Computed values

crystal & case & theory & remark & result \\
\hline
low-density a-InGaZnO4 (ρ = 5.24 g/cm³) & O atom (bonded to 1 In and 2 Zn; to 2 In and 2 Zn without the defect; 1.92 Å from the defect) at an O vacancy with one H 2.3 Å away (charge +1; as H on metal; the missing O was bonded to 1 In, 1 Ga and 1 Zn; the metals nearest to the vacant site are In at 2.1 Å, Zn at 2.4 Å, Ga at 3.3 Å, In at 3.5 Å and Zn at 3.7 Å) & r²SCAN & not checked against measurements; a learned potential made the glass; includes a lasting rearrangement of the glass; without the cell's charged background, about 0.2 eV higher per unit of positive charge; with the core hole its sign may differ & initial-state O 1s binding energy relative to the average for oxygen in the defect-free film -0.09 eV; defect-induced initial-state shift in the O 1s binding energy of the same atom 0.19 eV \\
amorphous ternary oxide containing indium and gallium in a mole ratio of 2 to 1 & O atom (bonded to 2 In and 2 Ga; 2.39 Å from the defect) at an O vacancy holding one H (charge -1; as H on metal; the missing O was bonded to 3 In and 1 Ga; nearest metals In at 1.9 Å, Ga at 2.1 Å, In at 2.1 Å, In at 2.6 Å and In at 3.3 Å) & r²SCAN & not checked against measurements; a learned potential made the glass; the structure isn't a minimum in HSE06; it may ionize in a larger cell; metals trap two of the electrons, and in HSE06 such forms are almost never as stable as charge +1; without the cell's charged background, about 0.2 eV higher per unit of positive charge; with the core hole its sign may differ & initial-state O 1s binding energy relative to the average for oxygen in the defect-free film -0.12 eV; defect-induced initial-state shift in the O 1s binding energy of the same atom -0.52 eV \\
amorphous ternary oxide containing gallium and zinc in a mole ratio of 1 to 1 & O atom (bonded to 2 Ga and 1 Zn; 2.88 Å from the defect) at an O vacancy holding two H (charge +2; as one H on metal and a hydroxyl; the missing O was bonded to 2 Ga and 1 Zn; nearest metals Ga at 1.8 Å, Zn at 2.2 Å, Ga at 2.9 Å, Zn at 3.1 Å and Ga at 3.2 Å) & r²SCAN & not checked against measurements; a learned potential made the glass; without the cell's charged background, about 0.2 eV higher per unit of positive charge; with the core hole its sign may differ & initial-state O 1s binding energy relative to the average for oxygen in the defect-free film 0.08 eV; defect-induced initial-state shift in the O 1s binding energy of the same atom 0.16 eV \\
amorphous ternary oxide containing gallium and zinc in a mole ratio of 1 to 2 & O atom (bonded to 2 Ga and 2 Zn; 3.90 Å from the defect) at an O vacancy holding two H (charge +2; as one H on metal and a hydroxyl; the missing O was bonded to 2 Ga and 1 Zn; nearest metals Ga at 1.9 Å, Ga at 1.9 Å, Ga at 2.9 Å, Zn at 3.0 Å and Zn at 3.3 Å) & r²SCAN & not checked against measurements; a learned potential made the glass; without the cell's charged background, about 0.2 eV higher per unit of positive charge; with the core hole its sign may differ & initial-state O 1s binding energy relative to the average for oxygen in the defect-free film 0.51 eV; defect-induced initial-state shift in the O 1s binding energy of the same atom 0.12 eV \\
amorphous In-Ga-Zn-O (In:Ga:Zn = 10:1:1) & O atom (bonded to 4 In; 3.67 Å from the defect) at interstitial H (charge +1; as a hydroxyl; nearest metals In at 2.6 Å, In at 2.6 Å, Zn at 2.7 Å, In at 2.8 Å and In at 3.3 Å) & r²SCAN & not checked against measurements; a learned potential made the glass; without the cell's charged background, about 0.2 eV higher per unit of positive charge; with the core hole its sign may differ & initial-state O 1s binding energy relative to the average for oxygen in the defect-free film 0.31 eV; defect-induced initial-state shift in the O 1s binding energy of the same atom -0.13 eV \\
amorphous In-Ga-Zn-O (In:Ga:Zn = 1:4:1) & O atom (bonded to 3 Ga; 3.39 Å from the defect) at an O vacancy holding two H (charge 0; as two H on metals; the missing O was bonded to 2 Ga and 1 Zn; nearest metals Ga at 1.8 Å, Ga at 2.4 Å, Zn at 2.6 Å, Ga at 3.0 Å and Ga at 3.6 Å) & r²SCAN & not checked against measurements; a learned potential made the glass; includes a lasting rearrangement of the glass; with the core hole its sign may differ & initial-state O 1s binding energy relative to the average for oxygen in the defect-free film 0.39 eV; defect-induced initial-state shift in the O 1s binding energy of the same atom -0.18 eV \\
amorphous In-Ga-Zn-O (In:Ga:Zn = 1:3:2) & O atom (bonded to 1 Ga and 2 Zn; 3.56 Å from the defect) at interstitial H (charge -1; as a hydroxyl; nearest metals Zn at 2.4 Å, Zn at 2.4 Å, Zn at 2.4 Å, Ga at 2.6 Å and In at 2.7 Å) & r²SCAN & not checked against measurements; a learned potential made the glass; metals trap two of the electrons, and in HSE06 such forms are almost never as stable as charge +1; includes a lasting rearrangement of the glass; without the cell's charged background, about 0.2 eV higher per unit of positive charge; with the core hole its sign may differ & initial-state O 1s binding energy relative to the average for oxygen in the defect-free film -0.44 eV; defect-induced initial-state shift in the O 1s binding energy of the same atom -0.16 eV \\
amorphous In-Ga-Zn-O (In:Ga:Zn = 3:1:1) & O atom (bonded to 3 In and 1 Ga; 3.01 Å from the defect) at an O vacancy (charge +2; the missing O was bonded to 3 In and 1 Zn; nearest metals In at 2.2 Å, In at 2.4 Å, Zn at 2.7 Å, In at 2.7 Å and Zn at 2.9 Å) & r²SCAN & not checked against measurements; a learned potential made the glass; without the cell's charged background, about 0.2 eV higher per unit of positive charge; with the core hole its sign may differ & initial-state O 1s binding energy relative to the average for oxygen in the defect-free film 0.48 eV; defect-induced initial-state shift in the O 1s binding energy of the same atom 0.17 eV \\
amorphous In-Zn oxide (In:Zn = 2:1) & O atom (bonded to 4 In; 3.89 Å from the defect) at an O vacancy holding two H (charge +2; as one H on metal and a hydroxyl; the missing O was bonded to 2 In and 2 Zn; nearest metals Zn at 2.2 Å, In at 2.2 Å, Zn at 2.3 Å, In at 2.6 Å and In at 2.9 Å) & r²SCAN & not checked against measurements; a learned potential made the glass; includes a lasting rearrangement of the glass; without the cell's charged background, about 0.2 eV higher per unit of positive charge; with the core hole its sign may differ & initial-state O 1s binding energy relative to the average for oxygen in the defect-free film 0.54 eV; defect-induced initial-state shift in the O 1s binding energy of the same atom 0.06 eV \\
amorphous ternary oxide containing indium and gallium in a mole ratio of 3 to 1 & O atom (bonded to 3 In and 1 Ga; 3.05 Å from the defect) at interstitial H (charge +1; as a hydroxyl; nearest metals In at 2.5 Å, In at 2.7 Å, In at 2.9 Å, In at 3.0 Å and In at 3.1 Å) & r²SCAN & not checked against measurements; a learned potential made the glass; without the cell's charged background, about 0.2 eV higher per unit of positive charge; with the core hole its sign may differ & initial-state O 1s binding energy relative to the average for oxygen in the defect-free film 0.39 eV; defect-induced initial-state shift in the O 1s binding energy of the same atom 0.03 eV \\
amorphous Ga-Zn oxide (Ga:Zn = 1:5) & O atom (neighbours Zn at 1.95 Å (which has 4 O), Zn at 1.96 Å (4 O), Zn at 2.01 Å (4 O), Zn at 2.07 Å (4 O)), defect-free, quenched sample 6 & r²SCAN & not checked against measurements; a learned potential made the glass & initial-state O 1s binding energy relative to the average for oxygen in the defect-free film -0.02 eV \\
amorphous ternary oxide containing gallium and zinc in a mole ratio of 2 to 1 & O atom (bonded to 1 Ga and 2 Zn; 3.57 Å from the defect) at interstitial H (charge -1; as a hydroxyl; nearest metals Ga at 2.5 Å, Ga at 2.7 Å, Ga at 3.1 Å, Ga at 3.3 Å and Ga at 3.3 Å) & r²SCAN & not checked against measurements; a learned potential made the glass; metals trap two of the electrons; includes a lasting rearrangement of the glass; without the cell's charged background, about 0.2 eV higher per unit of positive charge; with the core hole its sign may differ & initial-state O 1s binding energy relative to the average for oxygen in the defect-free film -0.11 eV; defect-induced initial-state shift in the O 1s binding energy of the same atom 0.01 eV \\
amorphous Ga-Zn oxide (Ga:Zn = 5:1) & O atom (bonded to 4 Ga; 3.43 Å from the defect) at interstitial H (charge +1; as a hydroxyl; nearest metals Ga at 2.3 Å, Ga at 2.8 Å, Ga at 2.9 Å, Zn at 2.9 Å and Ga at 3.1 Å) & r²SCAN & not checked against measurements; a learned potential made the glass; without the cell's charged background, about 0.2 eV higher per unit of positive charge; with the core hole its sign may differ & initial-state O 1s binding energy relative to the average for oxygen in the defect-free film 0.75 eV; defect-induced initial-state shift in the O 1s binding energy of the same atom -0.10 eV \\
amorphous In-Ga-Zn-O (In:Ga:Zn = 2:3:1) & O atom (bonded to 2 Ga and 1 Zn; 3.09 Å from the defect) at an O vacancy (charge 0; the missing O was bonded to 2 In, 1 Ga and 1 Zn; nearest metals Zn at 1.6 Å, Ga at 1.7 Å, In at 2.4 Å, In at 2.6 Å and In at 3.5 Å) & r²SCAN & not checked against measurements; a learned potential made the glass; with the core hole its sign may differ & initial-state O 1s binding energy relative to the average for oxygen in the defect-free film -0.08 eV; defect-induced initial-state shift in the O 1s binding energy of the same atom -0.10 eV \\
amorphous In-Ga-Zn oxide (In:Ga:Zn = 5:1:3) & O atom (bonded to 2 In and 2 Zn; 3.00 Å from the defect) at interstitial H (charge +1; as a hydroxyl; nearest metals Zn at 2.6 Å, In at 2.6 Å, In at 2.7 Å, In at 2.7 Å and In at 2.8 Å) & r²SCAN & not checked against measurements; a learned potential made the glass; without the cell's charged background, about 0.2 eV higher per unit of positive charge; with the core hole its sign may differ & initial-state O 1s binding energy relative to the average for oxygen in the defect-free film 0.39 eV; defect-induced initial-state shift in the O 1s binding energy of the same atom 0.11 eV \\
amorphous In2O3 & O atom (bonded to 4 In; 3.57 Å from the defect) at interstitial H (charge -1; as a hydroxyl; nearest metals In at 2.5 Å, In at 2.6 Å, In at 2.8 Å, In at 2.9 Å and In at 3.0 Å) & r²SCAN & not checked against measurements; a learned potential made the glass; it may ionize in a larger cell; metals trap two of the electrons, and in HSE06 such forms are almost never as stable as charge +1; includes a lasting rearrangement of the glass; without the cell's charged background, about 0.2 eV higher per unit of positive charge; with the core hole its sign may differ & initial-state O 1s binding energy relative to the average for oxygen in the defect-free film -0.18 eV; defect-induced initial-state shift in the O 1s binding energy of the same atom 0.07 eV \\
amorphous In-Ga-Zn-O (In:Ga:Zn = 4:1:1) & O atom (bonded to 4 In; 2.76 Å from the defect) at an O vacancy holding one H (charge -1; as H on metal; the missing O was bonded to 4 In; nearest metals In at 1.6 Å, In at 2.0 Å, In at 2.3 Å, In at 2.7 Å and In at 3.8 Å) & r²SCAN & not checked against measurements; a learned potential made the glass; it may ionize in a larger cell; metals trap two of the electrons, and in HSE06 such forms are almost never as stable as charge +1; without the cell's charged background, about 0.2 eV higher per unit of positive charge; with the core hole its sign may differ & initial-state O 1s binding energy relative to the average for oxygen in the defect-free film 0.13 eV; defect-induced initial-state shift in the O 1s binding energy of the same atom 0.03 eV \\
amorphous In-Ga-Zn-O (In:Ga:Zn = 3:2:1) & O atom (bonded to 4 In; 3.27 Å from the defect) at interstitial H (charge +1; as a hydroxyl; nearest metals Ga at 2.4 Å, In at 2.5 Å, In at 2.8 Å, In at 2.9 Å and In at 3.0 Å) & r²SCAN & not checked against measurements; a learned potential made the glass; without the cell's charged background, about 0.2 eV higher per unit of positive charge; with the core hole its sign may differ & initial-state O 1s binding energy relative to the average for oxygen in the defect-free film 0.24 eV; defect-induced initial-state shift in the O 1s binding energy of the same atom 0.09 eV \\
amorphous ternary oxide containing indium and gallium in a mole ratio of 1 to 2 & O atom (bonded to 1 In and 2 Ga; 2.34 Å from the defect) at an O vacancy holding one H (charge -1; as H on metal; the missing O was bonded to 2 In and 1 Ga; nearest metals In at 1.6 Å, Ga at 1.8 Å, In at 2.5 Å, Ga at 3.1 Å and Ga at 3.3 Å) & r²SCAN & not checked against measurements; a learned potential made the glass; metals trap two of the electrons, and in HSE06 such forms are almost never as stable as charge +1; without the cell's charged background, about 0.2 eV higher per unit of positive charge; with the core hole its sign may differ & initial-state O 1s binding energy relative to the average for oxygen in the defect-free film -0.07 eV; defect-induced initial-state shift in the O 1s binding energy of the same atom -0.40 eV \\
amorphous Ga2O3 & O atom (bonded to 3 Ga; 3.50 Å from the defect) at an O vacancy (charge +2; the missing O was bonded to 3 Ga; nearest metals Ga at 1.8 Å, Ga at 2.1 Å, Ga at 2.4 Å, Ga at 2.8 Å and Ga at 3.3 Å) & r²SCAN & not checked against measurements; a learned potential made the glass; the structure isn't a minimum in HSE06; includes a lasting rearrangement of the glass; without the cell's charged background, about 0.2 eV higher per unit of positive charge; with the core hole its sign may differ & initial-state O 1s binding energy relative to the average for oxygen in the defect-free film 0.02 eV; defect-induced initial-state shift in the O 1s binding energy of the same atom 0.02 eV \\
amorphous ternary oxide containing indium and gallium in a mole ratio of 1 to 5 & O atom (bonded to 3 Ga; 3.07 Å from the defect) at an O vacancy holding one H (charge -1; as H on metal; the missing O was bonded to 3 Ga; nearest metals Ga at 1.6 Å, Ga at 1.8 Å, Ga at 2.5 Å, Ga at 3.4 Å and Ga at 3.6 Å) & r²SCAN & not checked against measurements; a learned potential made the glass; metals trap two of the electrons, and in HSE06 such forms are almost never as stable as charge +1; without the cell's charged background, about 0.2 eV higher per unit of positive charge; with the core hole its sign may differ & initial-state O 1s binding energy relative to the average for oxygen in the defect-free film 0.13 eV; defect-induced initial-state shift in the O 1s binding energy of the same atom -0.24 eV \\
amorphous ternary oxide containing indium and zinc in a mole ratio of 1 to 1 & O atom (bonded to 1 In and 2 Zn; 3.52 Å from the defect) at an O vacancy (charge 0; the missing O was bonded to 1 In and 2 Zn; nearest metals In at 1.2 Å, Zn at 1.8 Å, Zn at 1.8 Å, In at 3.4 Å and Zn at 3.5 Å) & r²SCAN & not checked against measurements; a learned potential made the glass; with the core hole its sign may differ & initial-state O 1s binding energy relative to the average for oxygen in the defect-free film -0.25 eV; defect-induced initial-state shift in the O 1s binding energy of the same atom -0.04 eV \\
amorphous In-Ga oxide (In:Ga = 1:1) & O atom (bonded to 2 In and 1 Ga; 3.37 Å from the defect) at interstitial H (charge +1; as a hydroxyl; nearest metals Ga at 2.4 Å, Ga at 2.4 Å, In at 2.8 Å, In at 2.9 Å and Ga at 3.0 Å) & r²SCAN & not checked against measurements; a learned potential made the glass; includes a lasting rearrangement of the glass; without the cell's charged background, about 0.2 eV higher per unit of positive charge; with the core hole its sign may differ & initial-state O 1s binding energy relative to the average for oxygen in the defect-free film -0.18 eV; defect-induced initial-state shift in the O 1s binding energy of the same atom 0.18 eV \\
amorphous ternary oxide containing indium and zinc in a mole ratio of 1 to 5 & O atom (bonded to 1 In and 3 Zn; 3.74 Å from the defect) at an O vacancy (charge +2; the missing O was bonded to 4 Zn; nearest metals Zn at 1.9 Å, Zn at 1.9 Å, Zn at 2.1 Å, Zn at 2.3 Å and Zn at 3.4 Å) & r²SCAN & not checked against measurements; a learned potential made the glass; includes a lasting rearrangement of the glass; without the cell's charged background, about 0.2 eV higher per unit of positive charge; with the core hole its sign may differ & initial-state O 1s binding energy relative to the average for oxygen in the defect-free film -0.08 eV; defect-induced initial-state shift in the O 1s binding energy of the same atom -0.10 eV \\